{"compound": "zinc sulfide", "space_group": "No. 156", "method": "LDA", "computed smallest direct gap [eV]": 2.091, "measured": "ZnS (sphalerite, F-43m): band gap = 3.7 eV (0 K)"}